formula & symmetry & system & functional & thermopower S with 1e+18 carriers/cm³ at 600 K [μV/K] & thermopower S with 1e+19 carriers/cm³ at 600 K [μV/K] & thermopower S with 1e+20 carriers/cm³ at 600 K [μV/K] \\
\hline
tetragonal AlMg$_2$AgSe$_4$ & I-42m, #121 & electron transport & HSE06+SOC & -372 & -186 & -58 \\